{"compound": "ordered AlP0.75As0.25", "space_group": "R3m, No. 160", "method": "GGA-PBEsol", "unit-cell parameter a [Å]": 3.918, "lattice constant c [Å]": 38.09, "density [g/cc]": 2.713, "⟨d_NN⟩ [Å]": 2.377, "average bond length from As to its 4 closest atoms [Å]": 2.430}
{"compound": "ordered HfS1.5Se0.5", "space_group": "Cm, No. 8", "method": "DFT-LDA", "calculated energy gap [eV]": 0.55}
{"compound": "YAg3AuIn intermetallic", "space_group": "R3m, No. 160", "method": "PET-OMat-S (machine-learned potential)", "G_VRH [GPa]": 29.26, "VRH Young's modulus [GPa]": 78.81, "highest Γ-point phonon frequency of the simulation cell [cm-1]": 229.2}
{"compound": "ThNiIn", "space_group": "P-62m", "system": "(10-10) surface, 18.8 Å film", "method": "GGA-PBEsol", "γ_surf [J m⁻²]": 1.57}
{"compound": "Si5C3", "space_group": "P1, No. 1", "system": "neutral Si vacancy (next to 4 C), supercell of 32 atoms, under carbon-rich conditions", "method": "r²SCAN", "ΔE_f [eV]": 4.39}
{"compound": "Hf4CN3", "space_group": "C2/m, No. 12", "system": "substitutional Zr impurity at the Hf site (next to 1 C and 5 N), doped with 25% zirconium", "method": "vdW-DF-C09", "near-Fermi-level density of states (DOS, window half-width ≈ 0.4 eV) [states/eV per atom]": 0.270}
{"compound": "Ga2AlAs3", "space_group": "Imm2", "method": "GGA-PBE", "formation enthalpy [eV per atom]": -0.39}
{"compound": "cesium calcium mercury fluoride (Cs2CaHgF6)", "space_group": "Fm-3m, No. 225", "method": "WC", "average volume per atom [A^3/atom]": 18.7}
{"compound": "hcp cobalt", "space_group": "P63/mmc, No. 194", "system": "(0001) face, thickness t = 7.9 Å", "method": "GGA-PBE", "remark": "doubtful: it includes the strain energy of another functional's geometry", "γ_surf [J m⁻²]": 2.10, "experiment": "Co (β (HCP), P63/mmc): mean surface energy 2.1 J/m²"}
{"compound": "lanthanum yttrium niobium oxide (LaYNb2O8)", "space_group": "C2, No. 5", "method": "GGA-PBEsol", "density [g/cc]": 5.844, "⟨d_NN⟩ [Å]": 1.963, "unit-cell parameter a [Å]": 7.119, "b [Å]": 11.16, "lattice constant c [Å]": 5.111, "β (conventional cell) [°]": 130.7}
{"compound": "InGa2AlSb4", "space_group": "Pm", "method": "GGA-PBE", "unit-cell parameter a [Å]": 7.355, "b [Å]": 4.447, "lattice constant c [Å]": 7.746}
{"compound": "Ag6InSn intermetallic", "space_group": "Pmm2, No. 25", "system": "neutral Sn vacancy, 32-atom host supercell, chemical potentials taken from the elemental phases", "method": "r2SCAN+D3(BJ)-ATM", "remark": "doubtful", "ΔE_f [eV]": -0.77}